First-principles data

Formula; Space group; System; experiment; Method; Result
SnS; P63mc; -; SnS (orthorhombic, Pnma): density 5.22 g/cm³ (298 K); DFT-PBEsol; "mass per unit volume 4.238 g cm⁻³; avg. NN distance rNN 2.745 Å; length of lattice vector a 4.842 Å; unit-cell parameter c 5.819 Å; minimum nearest-neighbour distance for Sn 2.745 Å"
CuMn2GeO6; R3, no. 146; -; -; DFT-PBEsol; "average DOS within approximately ±0.2 eV of the Fermi level 0.550 states/eV per atom; near-EF spin polarization 82.55 %; max. atomic spin moment ms 3.552 μB"
Pd4Co5Ni; P-6m2; -; -; MACE-MPA-0 (machine-learned potential); formation energy 0.08 eV atom⁻¹
SbSe2; C2/m, no. 12; started as C2/m; -; r²SCAN+D3(BJ); "length of lattice vector a 16.30 Å; length of lattice vector b 4.055 Å; unit-cell parameter c 12.18 Å; mass per unit volume 5.666 g cm⁻³; avg. NN distance rNN 2.523 Å; β angle of the conventional unit cell 125.5 °"